## HfCu2TeSeS [C2/m]
DFT-r2SCAN results
V/N: 22.9 Å³/atom

## Sn5IrCa [P4/mmm], Mössbauer hyperfine parameters of 119Sn
DFT-r2SCAN results
mean isomer shift δ with respect to CaSnO3 or SnO2: 2.34 mm/s

## La6RhPt5 [C2/m]
DFT-r2SCAN results
La 5d electron count per atom (filled states): 2.0
normalized first moment of the occupied La 5d projected density of states about EF: -2.76 eV
La 4f electron count per atom (filled states): 0.2
normalized first moment of the occupied La 4f projected density of states about EF: -2.40 eV
Rh 4d electron count per atom (filled states): 8.4
normalized first moment of the occupied Rh 4d projected density of states about EF: -2.14 eV

## Bi3ZrLa [Pbcm]
r²SCAN+rVV10 results
Fermi-level DOS projected onto La 5d orbitals (per eV per La atom): 0.33
Fermi-level DOS projected onto La 4f orbitals (per eV per La atom): 0.076
Fermi-level DOS projected onto Zr 4d orbitals (per eV per Zr atom): 0.61
Fermi-level DOS projected onto Bi 6s orbitals (per eV per Bi atom): 0.020
Fermi-level DOS projected onto Bi 6p orbitals (per eV per Bi atom): 0.30

## Pt6Pd5Nb [Immm]
DFT-r2SCAN results
unscreened plasma energy of the conduction electrons: 4.07 eV
smallest principal value of unscreened ħω_p: 3.96 eV
plasmonic figure of merit −ε′/ε″ at 633 nm: 0.46
fraction of incident sunlight absorbed by an opaque specimen: 28 %
luminous transmittance of a 10 nm thick film: 14 %
width of the energy range where the principal components of Re ε differ in sign: 0.00 eV

## TiSrTeO6 [P312]
DFT-r2SCAN results
B0: 103 GPa

## PbSrLi2Sb2 [P-3m1]
r²SCAN+rVV10 results
antimony 5p band centre (filled states only, valence band top at zero): -1.58 eV

## Zr3Pd2Pt [P21/m]
DFT-r2SCAN results
Zr 4d electron count per atom (filled states): 2.9
normalized first moment of the occupied Zr 4d projected density of states about EF: -2.47 eV
Pd 4d electron count per atom (filled states): 9.1
normalized first moment of the occupied Pd 4d projected density of states about EF: -4.00 eV
Pt 5d electron count per atom (filled states): 8.8
normalized first moment of the occupied Pt 5d projected density of states about EF: -4.22 eV

## Co2TiHfSb2 [Pm]
DFT-r2SCAN results
V/N: 17.5 Å³/atom

## InLa5S8 [I-4]
DFT-r2SCAN results
La 5d electron count per atom (filled states): 1.7
La 4f electron count per atom (filled states): 0.2
lanthanum 4f band centre (filled states only, valence band top at zero): -2.41 eV
In 5s electron count per atom (filled states): 1.8
indium 5s band centre (filled states only, valence band top at zero): -2.72 eV
In 5p electron count per atom (filled states): 1.0

## α-Cu4BaS3
r²SCAN shifted to the HSE06 gap results
computed absorption threshold measured from the band-gap energy: 0.42 eV
lowest photon energy with direct absorption coefficient α_dir ≥ 10 μm⁻¹: 2.70 eV
α at 589 nm (direct transitions only): 1.0 per μm
theoretical maximum power conversion efficiency of a 0.5 μm thick solar cell from direct absorption: 15.5 %

## Al2NiSe4 [R-3m]
r²SCAN+rVV10 shifted to the HSE06 gap results
RI at 589 nm (polarization ⊥ c): 3.10
c-axis refractive index at 589 nm: 2.81

## Pd12AgBi3 [P4/mmm]
DFT-r2SCAN results
reflectance at 450 nm: 65 %
reflectance at 550 nm: 68 %
reflectance at 633 nm: 66 %
reflectance at 650 nm: 65 %

## Zr2ZnN [P63/mmc]
DFT-r2SCAN results
interband contribution to ε2 at 3 eV: 12
interband contribution to ε2 at 5 eV: 6.5

## GaPt6Mn5 [Immm]
DFT-r2SCAN results
EFG Vzz (Ga): -1.64 ×10²¹ V/m²
asymmetry parameter of the electric field gradient at Ga: 0.49
Ga NQCC (absolute value): 6.76 MHz
highest Ga NQR frequency: 3.51 MHz

## La3CSb [Pm-3m]
r²SCAN+rVV10 results
enthalpy of formation: -0.72 eV per atom

## AgNaCsF6 [C2]
DFT-r2SCAN results
Ag–F nearest-neighbor distance: 1.92 angstrom
Na–F nearest-neighbor distance: 2.26 angstrom
Cs–F nearest-neighbor distance: 2.95 angstrom

## Mn2NbSe6 [C2/m]
r²SCAN+rVV10 results
Fermi-level DOS projected onto Mn 3d orbitals (per eV per Mn atom): 0.30
Fermi-level DOS projected onto Nb 4d orbitals (per eV per Nb atom): 0.74
Fermi-level DOS projected onto Se 4p orbitals (per eV per Se atom): 0.26

## Ru4CaSi2 [Cmmm]
DFT-r2SCAN results
plasma energy: 2.54 eV
RMS Fermi velocity: 3.68 ×10⁵ m/s
resistivity–mean free path product (ρλ): 30.8 ×10⁻¹⁶ Ω m²
smallest principal plasma frequency: 1.22 eV
plasma frequency along the direction where it is highest: 3.30 eV
figure of merit ρλ along the optimal transport axis: 19.7 ×10⁻¹⁶ Ω m²

## InCa3Sb3 [Pnma]
r²SCAN+rVV10 results
electron effective mass m*: 0.27 m_e

## MnGdRbTe3 [Cmcm]
r²SCAN+rVV10 results
density-of-states mass of conduction electrons: 5.3 m_e
CB effective density of states at 300 K: 3.1e+20 per cm³
energy offset of the next same-spin conduction band: 0.00 eV
hole eff. mass: 1.4 m_e
valence-band density-of-states effective mass: 2.0 m_e
valence band effective density of states Nv at 300 K: 7e+19 per cm³

## AlNiMg [Imma]
DFT-r2SCAN results
Ni NQCC (absolute value): 14.3 MHz
highest Ni NQR frequency: 7.23 MHz
EFG Vzz (Al): -2.71 ×10²¹ V/m²
asymmetry parameter of the electric field gradient at Al: 0.43
Al NQCC (absolute value): 9.62 MHz
highest Al NQR frequency: 2.79 MHz

## V2CoNi2O8 [Cmce]
DFT-HSE06 results
max abs(m) in Co atomic spheres: 2.60 Bohr magnetons
max abs(m) in Ni atomic spheres: 1.70 Bohr magnetons

## Bi3Mg3La [R-3]
r²SCAN+rVV10 results
Mg NQCC (absolute value): 1.76 MHz
highest Mg NQR frequency: 0.528 MHz
EFG Vzz (Bi): 13.8 ×10²¹ V/m²
asymmetry parameter of the electric field gradient at Bi: 0.80
Bi NQCC (absolute value): 141 MHz
highest Bi NQR frequency: 22.2 MHz